* bare RuAl (110) substrate, surface Al atom (bonded to 6 Ru and 4 Al, and to 2 C and Co of the adsorbate; 0.2 Å below the adsorbate-free surface's top heavy atom) beside intact adsorbed dicobalt hexacarbonyl tert-butylacetylene, 1.00 nm⁻² coverage: r2SCAN+rVV10 (remark: partly dissociated, with a bond stretched by over 18%; at best metastable, as a reacted form is lower) Al(surface)-Co(adsorbate) bond distance 2.51 Å